Computed values

Within HSE06, Sn3SiCGe3 (#38) (remark: doubtful: the cell and its end members may not have kept one structure) is found to have an E_mix (ref. Si4CGe3 and Sn4CGe3, both Amm2) of 24.05 meV/atom.